DFT results

compound  symmetry  system  method  remark  result
Ag2CuSnTe4  I-42m  -  DFT-PBEsol  -  density of states within about 0.4 eV of the Fermi level 0.429 states/eV per atom
RhCuAl2  Fm-3m, No. 225  Pb replacing Al, 1 out of 16  r2SCAN+SOC  -  density of states within about 0.4 eV of the Fermi level 0.357 states/eV per atom
Nb2MoSi2  P4/mbm  -  DFT (LDA)  -  density of states within about 0.4 eV of the Fermi level 0.647 states/eV per atom
Hf3SnN2  P6_3/mmc, No. 194  neutral vacant N site, 36-atom simulation cell  DFT (r2SCAN)  -  density of states within about 0.4 eV of the Fermi level 0.299 states/eV per atom
Pt2CuAl  P4/mmm  -  DFT (LDA)  -  density of states within about 0.4 eV of the Fermi level 0.208 states/eV per atom
RhCoCu2Al6  P3m1, No. 156  neutral Co-on-Al antisite defect (next to 6 Al, 4 Cu and 1 Rh), 30-atom simulation cell  DFT (r2SCAN)  -  density of states within about 0.4 eV of the Fermi level 0.390 states/eV per atom; spin polarisation near the Fermi level -4.82 %; net spin moment of the cell 2.104 μB; largest spin moment on one atom 1.903 μB
U4Re7Si6  Im-3m  neutral U vacancy, 34-atom cell  BEEF-vdW  -  density of states within about 0.4 eV of the Fermi level 0.927 states/eV per atom
CrMn2Co  Fm-3m, No. 225  Zn replacing Co, 1 out of 8  DFT-PBEsol  doubtful  density of states within about 0.4 eV of the Fermi level 0.641 states/eV per atom; spin polarisation near the Fermi level 16.36 %; net spin moment of the cell 36.25 μB; largest spin moment on one atom 2.358 μB
Ni6Sn7Bi  Pm  Ga substituting for Sn (site 5 of 7), 1 in 14  DFT (LDA)  -  density of states within about 0.4 eV of the Fermi level 0.475 states/eV per atom
RuIr6Ga  P4/mmm  Hg substituting for Ga, 1 in 4  DFT-PBEsol  -  density of states within about 0.4 eV of the Fermi level 0.750 states/eV per atom
Cu2MnGeSe4  I-42m  neutral O interstitial, 32-atom cell  optPBE-vdW  -  density of states within about 0.4 eV of the Fermi level 0.183 states/eV per atom; spin polarisation near the Fermi level 24.08 %; net spin moment of the cell 19.86 μB; largest spin moment on one atom 4.150 μB
YSc2ZrSb2  I4mm  -  hybrid DFT (HSE06)  -  density of states within about 0.4 eV of the Fermi level 0.639 states/eV per atom
AlB2-type VB2  P6/mmm  Ga substituting for B, 1 in 16  DFT (r2SCAN)  -  density of states within about 0.4 eV of the Fermi level 0.387 states/eV per atom
Mg3La4Ge  P4/mmm, No. 123  -  DFT (LDA)  -  density of states within about 0.4 eV of the Fermi level 1.020 states/eV per atom
Ir2NiGa  Fm-3m, No. 225  Co replacing Ir, 1 out of 16  DFT (r2SCAN)  -  density of states within about 0.4 eV of the Fermi level 0.588 states/eV per atom; spin polarisation near the Fermi level -48.31 %; net spin moment of the cell 16.02 μB; largest spin moment on one atom 1.816 μB
Y3PdNiCuAl3  P3  -  vdW-DF-C09  -  density of states within about 0.4 eV of the Fermi level 0.706 states/eV per atom